tetragonal lead(II) titanate, Ge dopant on a Pb site (GePb) by DFT-HSE06 (remark: a further charge may be stable) -> upper limit of the stable charge-state range 2 e, lowest thermodynamically stable charge state 0.00 e
amorphous phase of InGaZnO4 (3 K/ps quench), O atom (bonded to 1 In and 2 Ga; 3.35 Å from the defect) at an O vacancy (charge 0; the missing O was bonded to 3 In and 1 Zn; nearest metals Zn at 1.7 Å, In at 1.8 Å, In at 2.6 Å, In at 3.1 Å and In at 3.3 Å) by DFT-r2SCAN (remark: not checked against measurements; a learned potential made the glass; with the core hole its sign may differ) -> O 1s binding energy shift in the initial-state approximation, relative to the O mean in the pristine film 0.15 eV, initial-state ΔBE(O 1s) vs. the same atom without the defect -0.05 eV
gaseous RuS⁻, anion of: ruthenium monosulfide by ωB97M-V//ωB97X-D3(BJ) -> multiplicity of the electronic ground state 4
O vacancy with one H inside, in amorphous InGaO (cation ratio In:Ga = 1:5), averaged over sites, EF = CBM, ½O2 and ½H2 references by DFT-HSE06 (remark: a learned potential made the glass; not checked against measurements; some of its traps are shallow in r2SCAN, and may ionise in a larger cell) -> defect formation energy, q = -1 4.53 eV
non-crystalline In2O3, In atom (bonded to 5 O; 2.58 Å from the defect) at interstitial H (charge -1; as H on metal; nearest metals In at 1.9 Å, In at 1.9 Å, In at 2.6 Å, In at 2.6 Å and In at 3.8 Å) by DFT-r2SCAN (remark: not checked against measurements; a learned potential made the glass; usually not the lowest form at this charge; without the cell's charged background, about 0.2 eV higher per unit of positive charge; with the core hole its sign may differ) -> In 1s binding energy shift in the initial-state approximation, relative to the In mean in the pristine film -0.25 eV, initial-state ΔBE(In 1s) vs. the same atom without the defect 0.08 eV
single Ru-for-Co substitution 0.2 Å under the mixed Al–Co termination of CoAl(110) by r²SCAN+rVV10 on rescaled rev-vdW-DF2 geometries (remark: the same calculation in rev-vdW-DF2 missed its lab check on pure metals; the slab may have a lower magnetic state; run without spin, though it may be magnetic) -> substitution energy of Ru for Co relative to solid Ru and ferromagnetic bulk Co -0.36 eV, E_seg (vs. equivalent site 4.1 Å deep, negative when this site is preferred) -0.03 eV
tetragonal P42/nmc Hf0.5Zr0.5O2 with La and Nb substituting 12.5% and 12.5% of the cations, respectively, σ = 0, single SQS configuration, Hf12Zr12La4Nb4O64 by r²SCAN+rVV10 (remark: not checked against measurements; the tetragonal cell is distorted, and is tetragonal only on average) -> Hill bulk modulus, BH 189 GPa, isotropic aggregate shear modulus, (GV + GR)/2 52 GPa
splitting of surface-bound CH2CC into surface-bound CH2 and C2 on the nitrogen-terminated (10-11) face of the epsilon phase of TaN by optB88-vdW//rev-vdW-DF2 (remark: the same calculation in rev-vdW-DF2 missed its lab check) -> intrinsic activation energy of the surface step, from the adsorbed reactant 1.40 eV
low-k organosilicate glass (SiCOH) with a 1:1 CH3:Si ratio (Si22C22O33H66 supercell), reaction Si-O + H2O → Si-OH + H-O of one molecule with one Si-O bond, on average for 3 bonds taken as representative by r²SCAN+rVV10 (remark: this method missed its lab check on reaction energies; the glass is a bond-switching model) -> reaction energy ΔE referenced to the isolated molecule and the bare glass, negative if favorable -0.05 eV
CH3CH2CH2CH2* → CH3CH2CHCH2* + H* on Ir(111) by optB88-vdW//rev-vdW-DF2 (remark: not checked against measurements) -> reaction energy with each species adsorbed separately -0.20 eV
polar orthorhombic (Pca21) HfO2 with Zn on 9.38% of the cation sites and compensating vacancies on 4.69% of the O sites, fully relaxed (zero stress), one Hf29Zn3O61 SQS realization, single ferroelectric domain, Voigt axes 1 ∥ long lattice vector and 3 ∥ P counted from fluorite by r²SCAN+rVV10 (remark: not checked against measurements) -> piezoelectric strain coefficient d33 -2.0 pm/V, piezoelectric strain coefficient d31 1.0 pm/V, piezoelectric strain coefficient d32 -2.2 pm/V, piezoelectric strain coefficient d15 2.5 pm/V, piezoelectric strain coefficient d24 11.8 pm/V, effective d33,f of a film clamped by its substrate, along c -2.48 pm/V
an extra Ru atom in organosilicate glass (SiCOH) with one methyl group to three Si, Fermi level at mid-gap by r²SCAN+rVV10 on r²SCAN geometries (remark: not checked against measurements; the glass is a bond-switching model) -> most stable charge state 0.00 e